Computed values

Q: What does r²SCAN give for tetragonal Mo-Pt compound MoPt4 (space group I4/m) (-0.5% biaxial strain in the (001) plane) (remark: without LO-TO splitting)?
A: The top optical phonon is 173 cm⁻¹.

Task: estimate the MN15-L result for hexagonal yttrium cobalt telluride Y2Co2Te (space group P-6m2).
Answer: density of states within about 0.2 eV of the Fermi level 0.502 states/eV per atom, spin polarisation near the Fermi level 35.95 % and largest spin moment on one atom 1.786 μB

Q: What does r2SCAN+SOC give for monoclinic tungsten molybdenum nitride WMoN (space group P2/m)?
A: The volume is 12.0 Å³ per atom.

Task: estimate the HISS result for HgSnSeTe (space group P3m1).
Answer: computed band gap 0.00 eV

Q: What does HSE give for tetragonal magnesium lanthanum palladium silicide MgLaPd2Si (space group I-4m2)?
A: The computed band gap is 0.00 eV.

Task: estimate the GGA-PBEsol result for rhombohedral RbAlC2O6 (space group R-3).
Answer: bulk modulus 64 GPa

Q: What does GGA-PBEsol give for tetragonal ordered Sr0.75Ca0.25F2 (space group I4/mmm) (remark: without LO-TO splitting)?
A: The top optical phonon is 360 cm⁻¹.

Task: estimate the PET-OMat-S (machine-learned potential) result for hexagonal Zr3IrZnNiAl3 (space group P-6) (remark: doubtful: it relaxed to a cell whose proportions differ from the given one's by over 8%).
Answer: bulk modulus 127 GPa

Q: What does r2SCAN+D3(BJ) give for trigonal HfSSe (space group P3m1) (+2% biaxial strain in the (0001) plane)?
A: The strain normal to the (0001) plane is -0.916 %.

Task: estimate the GGA-PBEsol result for BaSrMgP2 (space group Cmc21).
Answer: energy of formation -1.07 eV per atom

Task: estimate the GGA-PBEsol result for Hg3PbS4 (space group P-43m).
Answer: transverse speed of sound in a polycrystal 1.000 km/s and elastic Debye temperature 112.2 K

Q: What does r²SCAN give for CsMgAgS2 (space group Cmme) (remark: without LO-TO splitting)?
A: The top optical phonon is 388 cm⁻¹.

Task: estimate the PET-OMAD-S (machine-learned potential) result for Cu2Ga2SeS3 (space group C2).
Answer: transverse speed of sound in a polycrystal 2.587 km/s and elastic Debye temperature 323.2 K

Q: What does r²SCAN give for rhombohedral CaHOF (space group R3m) (remark: without LO-TO splitting)?
A: The top optical phonon is 3671 cm⁻¹.

Task: estimate the GFN1-xTB (tight binding) result for tetragonal silver copper chloride Ag3CuCl4 (space group I-42m) (+3.6% biaxial strain in the (100) plane).
Answer: lowest optical phonon at the zone centre (negative if imaginary) 42.75 cm⁻¹

Task: estimate the GGA-PBEsol result for tetragonal NbTi5C3N3 (space group P4mm).
Answer: volume 9.8 Å³ per atom

Task: estimate the GGA-PBEsol result for monoclinic Fe-Ru-Co-Ga compound Fe2RuCo3Ga6 (space group C2/m) (remark: doubtful: the cell and its end members may not have kept one structure).
Answer: energy of mixing from FeCoGa2 and RuCoGa2 in the P4/mmm structure 7.012 meV/atom

Q: What does GGA-PBEsol give for tetragonal yttrium nickel phosphide YNiP2 (space group I-4m2)?
A: The volume is 16.1 Å³ per atom.

Q: What does LDA give for Al4PAs3 (space group Pmm2) (-4.5% uniaxial strain along [001], other dimensions held)?
A: The energy relative to the unstrained cell is 16.57 meV/atom and the uniaxial stress, positive in tension is -5.412 GPa.

Q: What does PET-OMat-S (machine-learned potential) give for tetragonal zinc indium tin phosphide ZnIn2SnP4 (space group I-42m)?
A: The shear modulus (Hill average) is 34.27 GPa, the Young's modulus (Hill average) is 86.53 GPa, the elastic constant C11 is 89.76 GPa, the elastic constant C12 is 44.98 GPa, the elastic constant C13 is 46.31 GPa and the elastic constant C33 is 91.70 GPa.

Task: estimate the rev-vdW-DF2 result for TaMoRu3Ir3 (space group P-6m2).
Answer: density of states within about 0.2 eV of the Fermi level 0.793 states/eV per atom

Q: What does GGA-PBEsol give for trigonal VTi2SiC4 (space group P3m1)?
A: The density of states within about 0.2 eV of the Fermi level is 0.443 states/eV per atom, the shear modulus (Hill average) is 61.29 GPa, the Young's modulus (Hill average) is 166.1 GPa, the elastic constant C11 is 298.4 GPa, the elastic constant C12 is 145.5 GPa and the elastic constant C13 is 144.8 GPa.

Task: estimate the WC result for tetragonal barium titanium nitride BaTiN2 (space group P4/nmm) (remark: doubtful).
Answer: mean electron mass 0.22 electron masses

Q: What does r²SCAN give for monoclinic vanadium lead iodide VPb2I6 (space group C2/m)?
A: The largest spin moment on one atom is 2.667 μB.